Simulation summary

Sr2ZrTiO6 (strontium zirconium titanium oxide) (I4/m), -0.75% axial strain in the [110] direction / rigid-ion Morse (force field) / E_strain 0.491 meV per atom / uniaxial stress (+ tensile, − compressive) -1.613 GPa